{"formula": "O(2×1)/Mo(110) with threefold-hollow adsorption at θ_O = 0.5", "case": "C atom (in C3H8N; bonded to 2 H, N and C) of reacted Zr(NEtMe)4 (split into C9H24N3Zr (on Mo and O) and C3H8N (on Mo)), coverage 0.55 per nm²", "xc": "PBEsol ΔSCF on r2SCAN+rVV10 geometries", "remark": "its lab check passed, but had no case like this; other products may be lower", "E_B(C 1s) (E_F = 0, calibrated to one experimental line) [eV]": 285.18}
{"formula": "monoclinic HfO2", "sg": "P21/c", "case": "Lu on Hf's site next to S on O's site, charge 0, spin 1/2, on the O site with 3 Hf at a mean 2.08 Å, about C1 symmetry, nucleus: Hf with 6 O at 2.07 to 2.19 Å and 1 S at 2.46 Å, 2.46 Å from the atom with the most spin", "xc": "HSE06", "remark": "this charge is never the stable one; the isotropic part lacks core polarization", "isotropic hyperfine coupling constant of ¹⁷⁷Hf [MHz]": -13.7, "¹⁷⁷Hf anisotropic hyperfine parameter b (A∥ = a + 2b) [MHz]": -0.72}
{"formula": "low-cristobalite SiO2(101) carrying 4.9 single (Q³) SiOH groups per 100 Å²", "case": "reaction O-AlEt2* + N2H4 → O-AlEt(NHNH2)* + C2H6 (co-reactant's ligand exchange; following O-H* + AlEt3 → O-AlEt2* + C2H6; the grafted Al is bonded to one O and one OH of the surface), 1.63 nm² cell", "xc": "HSE06-D3(BJ)//r2SCAN+rVV10", "remark": "not checked against measurements", "reaction energy after byproduct desorption, relative to the separated reactants [eV]": -0.59, "ΔE from infinitely separated reactants to infinitely separated products for the best of the sites tested [eV]": -1.48, "ΔE (separated reactants → adsorbed products, before desorption) [eV]": -0.85, "ΔE for desorption of the volatile product [eV]": 0.26}
{"formula": "CuAu-ordered GaAlAs2", "sg": "P-4m2", "case": "Nb incorporated on the Ga sublattice, an ordered alloy", "xc": "r2SCAN with HSE06 band edges", "lowest stable charge state q [e]": 0.00}
{"formula": "dissociation of adsorbed CH3N into CH2N* and H* on Al-terminated Ni2Al3(10-11)", "xc": "rev-vdW-DF2", "remark": "this method missed its lab check", "transition-state energy relative to the adsorbed reactant [eV]": 0.80}
{"formula": "the reaction Cu(hfac)(cod)* + H* → Cu(cod)* + Hhfac* on Al/Cu-terminated θ-CuAl2(101)", "case": "Hhfac: hexafluoroacetylacetone (enol), cod: 1,5-cyclooctadiene, hfac: hexafluoroacetylacetonate", "xc": "harmonic transition-state theory on optB88-vdW//rev-vdW-DF2", "remark": "the same calculation in rev-vdW-DF2 missed its lab check on barriers; the saddle is only one stage's, and another may be higher; a lower path, on which other bonds change too, may exist; a much lower path may exist; DFT didn't follow the whole path", "lg(k_f/s⁻¹) at 200 °C, site-normalised, unit coverages": -11.7, "lg(k_f/s⁻¹) at 300 °C, site-normalised, unit coverages": -7.5, "lg(k_f/s⁻¹) at 400 °C, site-normalised, unit coverages": -4.5, "log₁₀(k_−1/s⁻¹), reverse step, per site with θ = 1 for each reacting adsorbate, T = 300 °C": -5.3}
{"formula": "carbon", "sg": "Fd-3m", "case": "S on C's site at the Lomer edge dislocation, Burgers vector 1/2⟨110⟩, line along ⟨110⟩, glide plane (001), core structure: 5/7 ring, one defect per 10.1 Å of line", "xc": "HSE06 on r2SCAN geometries", "remark": "the same calculation in r2SCAN missed its lab check in Si; the crystal between the cell's cores is strongly sheared", "binding energy to the dislocation (positive = attractive) for a mid-gap Fermi level, charge state 0 at the core and +1 in the bulk [eV]": 5.85, "binding energy to the dislocation in charge state +2 (positive = attractive) [eV]": 3.25, "binding energy to the dislocation in charge state +1 (positive = attractive) [eV]": 5.18, "binding energy to the dislocation in charge state 0 (positive = attractive) [eV]": 6.86, "binding energy to the dislocation in charge state -1 (positive = attractive) [eV]": 8.24}
{"formula": "gas-phase oxidative addition of SiHCl3 to RhH(CO)3 to form RhH2(SiCl3)(CO)3", "xc": "PBE0-D3(BJ)//ωB97X-D3(BJ)", "remark": "the same calculation in ωB97M-V missed its lab check on activation energies", "singlet TS enthalpy relative to isolated reactants (T = 298 K) [kJ/mol]": -17.7}
{"formula": "CH3CH2CH2CH2* → CH3CH2CH2CH* + H* step on the (001) face of Al/Cu-terminated η2-CuAl, indexed with b < c < a", "xc": "rev-vdW-DF2", "remark": "this method missed its lab check; the barrier may be too low, as DFT didn't follow the whole path", "transition-state energy relative to the adsorbed reactant [eV]": 1.83}
{"formula": "diamond-cubic germanium", "case": "complex formed by interstitial O and As at a substitutional site, at the measured lattice, charge +1, C1 symmetry, local vibrational mode: the highest of 2, an asymmetric Ge-O-Ge stretch", "xc": "r2SCAN", "harmonic wavenumber [1/cm]": 848, "harmonic vibrational frequency (64-site supercell, single k-point) [1/cm]": 845, "¹⁸O-labelled mode wavenumber in the harmonic approximation (label replacing the ¹⁶O of the defect) [1/cm]": 804}
{"formula": "amorphous In-Ga-Zn oxide (In:Ga:Zn = 5:1:3)", "case": "O atom (bonded to 2 In and 2 Zn; 2.80 Å from the defect) at interstitial H (charge -1; as a hydroxyl; nearest metals In at 2.5 Å, In at 2.5 Å, Zn at 2.5 Å, In at 2.6 Å and In at 2.7 Å)", "xc": "r2SCAN", "remark": "not checked against measurements; a learned potential made the glass; it may ionize in a larger cell; metals trap two of the electrons, and in HSE06 such forms are almost never as stable as charge +1; includes a lasting rearrangement of the glass; without the cell's charged background, about 0.2 eV higher per unit of positive charge; with the core hole its sign may differ", "O 1s XPS binding energy shift (initial-state approximation) referenced to the mean of all O sites in the defect-free film [eV]": -0.19, "change in the atom's initial-state O 1s binding energy on introducing the defect [eV]": -0.10}
{"formula": "monoclinic gallium oxide", "case": "complex formed by Mg incorporated on the Ga sublattice and Al incorporated on the Ga sublattice, charge 0, spin 1/2, on the Ga site with 6 O at a mean 2.00 Å and the Ga site with 6 O at a mean 2.00 Å, about C1 symmetry, nucleus: Ga with 4 O at 1.81 to 1.86 Å, 3.23 Å from the atom with the most spin", "xc": "HSE06", "remark": "the isotropic part lacks core polarization", "Fermi contact term for ⁶⁹Ga [MHz]": -6.67, "anisotropic part (A∥ − a_iso)/2 of the ⁶⁹Ga hyperfine interaction [MHz]": 0.54}
{"formula": "hafnium-doped wurtzite Al0.75Sc0.25N (6.25% of the cation sites) with 2.08% compensating cation vacancies", "case": "(0001) film at -1% biaxial strain, one quasi-random Al32Sc12Hf3N48 cell, uniform polarization reversal through the layered hexagonal structure", "xc": "LDA", "remark": "not checked against measurements", "polarization switching barrier [meV per formula unit]": 210.5, "reaction energy of polarization switching, E_final − E_initial, without dopant rearrangement [meV per formula unit]": 9.3, "ferroelectric polarization P_s along c, half of the total reversal 2P_s [μC cm⁻²]": 107.2}
{"formula": "stepped silicon (001)-(2×1) surface, rebonded SB edge structure, all other surface sites capped by H", "case": "reaction GeH3Cl(g) → GeH3* + Cl* (dissociative adsorption) at two neighbouring rebonded atoms at a step's foot (bare Si and bare Si), 4.73 nm² cell", "xc": "rev-vdW-DF2//r2SCAN+rVV10", "remark": "not checked against measurements", "adsorption energy before reaction (negative if bound) [eV]": -0.64, "E(product) − E(separated reactants) [eV]": -2.93}
{"formula": "amorphous Ga-Zn mixed oxide with a molar Ga-to-Zn ratio of 1:1", "case": "Zn atom (bonded to 4 O; 3.80 Å from the defect) at an O vacancy (charge 0; the missing O was bonded to 2 Ga and 1 Zn; nearest metals Ga at 1.5 Å, Ga at 1.7 Å, Ga at 3.5 Å, Ga at 3.6 Å and Zn at 3.6 Å)", "xc": "r2SCAN", "remark": "such values missed their lab check; a learned potential made the glass; includes a lasting rearrangement of the glass", "nuclear quadrupole coupling constant C_Q of ⁶⁷Zn [MHz]": 14.0, "quadrupole asymmetry parameter η": 0.75}
{"formula": "β-ZrF4(100) with one added ZrF4 unit", "case": "reaction Zr* + F* + H2O(g) → Zr(OH)* + HF(g) at the added Zr atom (originally bonded to 6 F), 1.54 nm² cell", "xc": "HSE06-D3(BJ)//r2SCAN+rVV10", "remark": "not checked against measurements", "ΔE_rxn for the ligand-uptake step [eV]": 0.33}
{"formula": "rutile germanium dioxide", "sg": "P42/mnm", "case": "complex formed by F incorporated on the O sublattice and Al incorporated on the Ge sublattice, in its lowest form at each charge", "xc": "HSE06", "remark": "not checked against measurements", "change in defect formation energy at -1.5% volumetric strain under hydrostatic deformation, charge state 0 [meV]": 17, "change in defect formation energy at +1.5% volumetric strain under hydrostatic deformation, charge state 0 [meV]": -21, "formation energy at -2% (001) biaxial strain relative to the unstrained crystal, q = 0 [meV]": 46, "formation energy at +2% (001) biaxial strain relative to the unstrained crystal, q = 0 [meV]": -86, "formation energy relative to the unstrained crystal at -1% strain under [100] uniaxial stress, defect charge 0 [meV]": 8, "formation energy relative to the unstrained crystal at +1% strain under [100] uniaxial stress, defect charge 0 [meV]": -10}
{"formula": "reaction Mo((CH3)3CN)2(N(CH3)2)2* → Mo(CH3C(CH2)(CH3)N)((CH3)3CN)(N(CH3)2)2* + H* on Si-terminated tetragonal MoSi2(112) precovered with 19.4 Mo per nm²", "case": "1.65 nm² cell", "xc": "rev-vdW-DF2", "C–H distance in the transition state, breaking bond [Å]": 1.54, "rigid-slab imaginary frequency at the first-order saddle point, given as a positive number [1/cm]": 1132, "Q_ads^TS (Bader, net) [e]": -1.98, "E_ZPE(TS) − E_ZPE(IS) [eV]": -0.17}
{"formula": "hydroxylated monoclinic ZrO2(-111) surface (4.5 bridging OH/nm²)", "case": "surface Zr atom (bonded to 6 O, and to O of the adsorbate; 1.5 Å below the adsorbate-free surface's top heavy atom; one of 2 alike) beside reacted 2,2,6,6-tetramethyl-3,5-heptanedione (enol) (split into C11H19O2 (on Zr) and H (on O)), coverage 0.56 per nm²", "xc": "r2SCAN on r2SCAN+rVV10 geometries", "remark": "other products may be lower", "ground-state q_Bader(Zr) [e]": 2.67, "Bader charge of Zr with the core hole (hole charge included) [e]": 2.72, "difference between the highest and lowest initial-state Zr 3d5/2 shifts of like atoms [eV]": 0.27}
{"formula": "hexagonal lanthanum oxide", "case": "complex formed by Si incorporated on the La sublattice and Si incorporated on the La sublattice, charge 0, C1 but nearly Cs symmetry, atom: the defect's Si with the shorter distance to its nearest O, with 4 O as neighbours", "xc": "r2SCAN", "ω_E (stiffest axis, all other atoms clamped) [1/cm]": 650, "ν̃_E (intermediate-stiffness axis, all other atoms fixed) [1/cm]": 622, "single-atom vibrational frequency in the softest direction with all other atoms frozen [1/cm]": 589}
{"formula": "amorphous La2Hf2O7 network", "case": "one H2O molecule, at one cell's lowest site, centred 2.28 Å from the nearest atom of the undisturbed glass, closest contact H to O 1.76 Å", "xc": "PBE0-D3(BJ) on r2SCAN+rVV10 geometries", "remark": "not checked against measurements; a learned potential made the glass; bonds of the glass change; for the intact gas, which may also react with the glass; the energy may include a settling of the glass; a lower site may be missing", "ΔE_sol (free gas → dissolved state, negative if exothermic) [eV]": -0.89}
{"formula": "4H-SiC", "sg": "P63mc", "case": "N on C's site next to Ti on Si's site, 4H polytype, charge 0, spin 1/2, on the hexagonal site of C and the quasi-cubic site of Si, about Cs symmetry, nucleus: Si with 4 C at 1.85 to 1.91 Å, 3.22 Å from the atom with the most spin, mean of 2 alike", "xc": "r2SCAN on HSE06 geometries", "remark": "the isotropic part lacks core polarization", "isotropic ²⁹Si hyperfine parameter A_iso [MHz]": -12.7, "A_dip(²⁹Si) (A∥ = A_iso + 2A_dip) [MHz]": -0.71}
{"formula": "amorphous Ga-Zn mixed oxide with a molar Ga-to-Zn ratio of 1:2", "case": "Ga atom (bonded to 4 O at 1.83 to 1.86 Å) (the 3rd highest in coupling of 3 such), defect-free, quenched sample 4", "xc": "r2SCAN", "remark": "such values missed their lab check; a learned potential made the glass", "⁷¹Ga quadrupolar coupling constant C_Q [MHz]": -7.8, "quadrupole asymmetry parameter η": 0.80}
{"formula": "amorphous In-Ga mixed oxide with a molar In-to-Ga ratio of 2:1", "case": "Ga atom (neighbours O at 1.89, 1.95, 1.97 and 1.98 Å; H at 1.65 Å; nearest metal Ga at 3.10 Å; 1.65 Å from the defect) at an O vacancy holding one H (charge +1; as H on metal; the missing O was bonded to 1 In and 2 Ga; nearest metals In at 1.6 Å, Ga at 1.9 Å, Ga at 3.2 Å, In at 3.2 Å and Ga at 3.3 Å)", "xc": "HSE06 ΔSCF on r2SCAN geometries", "remark": "not checked against measurements; a learned potential made the glass; includes a lasting rearrangement of the glass; without the cell's charged background, about 0.2 eV higher per unit of positive charge", "Ga 2p XPS binding energy shift vs. the mean over Ga atoms in the defect-free film [eV]": -0.34}